trigonal SnTl₂As₂O₆ (space group P3̄m1) / r2SCAN+rVV10 / magnetic moment: 0.00 μB/atom
orthorhombic Ca₅As₂O₂ (space group Ima2) / r2SCAN / density: 3.19 g/cm³ / cohesive energy: 4.60 eV/atom
TiW(PO4)3 (space group R3c) / r2SCAN+U / formation energy: -2.58 eV/atom
rhombohedral Nb₂IrBa₂TlO₉ (space group R3̄m) / HSE06 / computed band gap: 2.37 eV
orthorhombic NiY₂Si₃ (space group Fddd) / PBEsol / shear modulus: 80 GPa / Young's modulus: 194 GPa
Co3IrGe3Sb6Se3 (space group R3) / r2SCAN+rVV10 / bulk modulus: 102 GPa
α-Be₁₇Ti₂, (0001) surface / r2SCAN+rVV10 / surface energy: 2.71 J/m2
rhombohedral HfMgN₂ (space group R3̄m) / PBEsol / bulk modulus: 193 GPa
tetragonal Cr₁₆AuBi₄Ag₃O₅₆ (space group I4) / G0W0 with spin-orbit coupling / computed band gap: 1.72 eV
ZnNiF6 (space group R-3) / r2SCAN+rVV10 / bulk modulus: 57 GPa
tetragonal sodium tetrathiotantalate (space group P4̄2₁c) / r2SCAN / formation energy: -1.33 eV/atom
langasite-type strontium gallium germanate / r2SCAN / bulk modulus: 116 GPa
Ag2BeSiTe4 (space group I-4) / r2SCAN+rVV10 / magnetic moment: 0.00 μB/atom
Al2SnO4 (space group Ama2) / r2SCANh / computed band gap: 4.70 eV
monoclinic NiCoB₂ (space group P2₁/m), (110) surface, no spin / r2SCAN / surface energy: 2.34 J/m2
cubic ThPd₆LaS₈ (space group Pm3̄) / r2SCAN / formation energy: -1.13 eV/atom
orthorhombic GaInN₂ (space group Pmc2₁) / r2SCAN+rVV10 / formation energy: -0.40 eV/atom
hexagonal ThAg₂F₆ (space group P6̄2m) / r2SCAN+rVV10 / magnetic moment: 0.00 μB/atom
hexagonal Mo₃InO₆ (space group P6̄2m) / r2SCAN / bulk modulus: 65 GPa
monoclinic MoTiHfO₇ (space group P2₁/m) / G0W0 with spin-orbit coupling / computed band gap: 3.91 eV
tetragonal Nb₄Ta₆NaS₄ (space group P4/mmm) / r2SCAN / density: 9.40 g/cm³ / energy above competing phases: 51 meV/atom / cohesive energy: 6.41 eV/atom / states at Fermi level: 0.63 per eV per atom
rhombohedral PaAgO₃ (space group R3̄c), neutral O-site vacancy (VO), O-rich / r2SCAN / formation energy: 4.54 eV
monoclinic Be₃ZnSe₄ (space group C2) / r2SCAN+rVV10 / shear modulus: 48 GPa / Young's modulus: 120 GPa
Zn3BeS4 (space group I-42m) / HSEsol / magnetic moment: 0.00 μB/atom